First-principles data

Compound, System, Theory, Remark, Result
"polar orthorhombic (Pca2_1) HfO2, Gd on 12.5% of cation sites, Si on 6.25% of cation sites, compensating O vacancies on 3.12% of O sites", "fully relaxed, single Hf26Gd4Si2O62 SQS", LDA, the polar phase is strongly distorted; functionals disagree widely, mean static permittivity (at fixed strain) 24.9; static permittivity along the long axis a (at fixed strain) 19.4; static permittivity along b (at fixed strain) 25.3; static permittivity along the polar axis c (at fixed strain) 29.9
polar o-Hf0.5Zr0.5O2 with 6.25% of the cations replaced by Al and 1.56% of the O sites left vacant as compensation, "film orientation (111), +2% biaxial strain, Hf15Zr15Al2O63 simulation cell, one quasi-random structure", r2SCAN, not checked against measurements, mean static permittivity (at fixed strain) 26.6; static permittivity normal to the film (at fixed strain) 27.4; mean optical permittivity 4.73; static permittivity along the long axis a (at fixed strain) 21.0; static permittivity along b (at fixed strain) 28.1; static permittivity along the polar axis c (at fixed strain) 30.7
"tetragonal HfO2:Ce (P42/nmc, Ce at 37.5% of cations)", "fully relaxed, single Hf20Ce12O64 SQS", LDA, "the same calculation in r2SCAN+rVV10 missed its lab check; the tetragonal cell is distorted, and is tetragonal only on average", mean static permittivity (at fixed strain) 33.7; lowest principal static permittivity (at fixed strain) 26.0; middle principal static permittivity (at fixed strain) 36.8; highest principal static permittivity (at fixed strain) 38.2
barium-doped tetragonal ZrO2 (space group P42/nmc) with Ba on 3.12% of its cation sites and compensating vacancies on 1.56% of its O sites, "in-plane cell vectors of the polar phase's (111) plane scaled by -2% biaxial strain, own orientation of lowest energy, one special quasi-random Zr31BaO63 cell", r2SCAN+rVV10, "this method missed its lab check; the tetragonal cell is distorted, and is tetragonal only on average", "mean static permittivity (at fixed strain) 37.4; static permittivity normal to the film (at fixed strain, with its fourfold axis at about 55° to the film's normal) 40.0; lowest principal static permittivity (at fixed strain) 20.4; middle principal static permittivity (at fixed strain) 42.6; highest principal static permittivity (at fixed strain) 49.2"
rutile-type TiO2, "(111) film strained 50% of the way to the lattice of SnO2, space group Cc, the ideal rutile cell's axes a ≤ b, single domain at 0 K and fixed strain", r2SCAN+rVV10 with PBEsol's Born charges and ε∞, "this method missed its lab check; the cell is polar, so this may be a frozen ferroelectric's response; undoped rutile TiO2 comes out much too soft", mean static permittivity 228; static permittivity normal to the film 268; static permittivity along a 154; static permittivity along b 154; static permittivity along c 374
RP Ba2ZrO4, "(001) film at -2% biaxial strain, space group Cmce, the ideal Ruddlesden-Popper cell's axes a ≤ b, single domain at 0 K and fixed strain", LDA, not checked against measurements, mean static permittivity 31.3; static permittivity normal to the film 22.5; static permittivity along a 35.8; static permittivity along b 35.8; static permittivity along c 22.5
erbium-doped tetragonal ZrO2 (space group P42/nmc) with Er on 6.25% of its cation sites and compensating vacancies on 1.56% of its O sites, "in-plane cell vectors of the polar phase's (001) plane scaled by 0% biaxial strain, own orientation of lowest energy, one special quasi-random Zr30Er2O63 cell", PBEsol, the same calculation in r2SCAN+rVV10 missed its lab check, "mean static permittivity (at fixed strain) 49.3; static permittivity normal to the film (at fixed strain, with its fourfold axis in the film's plane) 64.2; lowest principal static permittivity (at fixed strain) 21.3; middle principal static permittivity (at fixed strain) 58.3; highest principal static permittivity (at fixed strain) 68.3"
rutile-type TiO2, "stress-free, space group I212121, the ideal rutile cell's axes a ≤ b, single domain at 0 K and fixed strain", PBEsol, the same calculation in r2SCAN+rVV10 missed its lab check; functionals disagree over twofold along one direction; its symmetry isn't settled; undoped rutile TiO2 comes out much too soft, mean static permittivity 475; static permittivity along a 285; static permittivity along b 285; static permittivity along c 850